DFT results

| Crystal | System | Theory | Remark | Initial-state O 1s core-level shift (CLS) from the mean O binding energy in the defect-free film [eV] | Defect-induced initial-state shift in the O 1s binding energy of the same atom [eV] |
|---|---|---|---|---|---|
| non-crystalline InGaZnO₄ formed by cooling at 3 kelvin per picosecond | O atom (bonded to 1 Ga and 3 Zn; 2.94 Å from the defect) at interstitial H (charge -1; as H on metal; nearest metals Zn at 1.8 Å, Zn at 2.0 Å, Ga at 2.0 Å, Ga at 2.8 Å and Zn at 3.1 Å) | r2SCAN | not checked against measurements; a learned potential made the glass; usually not the lowest form at this charge; without the cell's charged background, about 0.2 eV higher per unit of positive charge; with the core hole its sign may differ | 0.18 | -0.18 |